{"compound": "hafnium molybdenum silicide (HfMoSi)", "space_group": "Ima2", "method": "vdW-DF-C09", "ΔEf [eV atom⁻¹]": -0.56}
{"compound": "calcium nickel nitride (CaNiN)", "space_group": "P4_2/mmc", "method": "SOGGA", "ΔEf [eV atom⁻¹]": -0.72}
{"compound": "Au2AgSb2Sn", "space_group": "P-4m2", "method": "DFT (PBEsol)", "ΔEf [eV atom⁻¹]": -0.01}
{"compound": "Hf2TiS4Se2", "space_group": "Cm", "method": "DFT-LDA", "ΔEf [eV atom⁻¹]": -1.49}
{"compound": "intermetallic RuCo2Ag", "space_group": "P3m1", "method": "MACE-MPA-0 (machine-learned potential)", "ΔEf [eV atom⁻¹]": 0.31}
{"compound": "intermetallic Pd3AgCu2", "space_group": "P-3m1", "method": "MACE-MPA-0 (machine-learned potential)", "ΔEf [eV atom⁻¹]": -0.07}
{"compound": "rubidium zirconium chloride (Rb2ZrCl6)", "space_group": "P-3m1", "method": "LAK", "remark": "doubtful: it includes the strain energy of another functional's geometry", "ΔEf [eV atom⁻¹]": -2.35}
{"compound": "Rb2SeBr4I2", "space_group": "C2/m", "method": "r2SCAN+D4+SOC", "ΔEf [eV atom⁻¹]": -1.14}